DFT results

With r²SCAN, we obtain for a Ru substitutional on C (RuC) in zinc-blende SiC (neutral charge state) a distance from Ru to Si (the 4 nearest Si) of 2.17 Å and a stretching force constant between Ru and Si (the 4 nearest Si) of 19.6 eV/Å².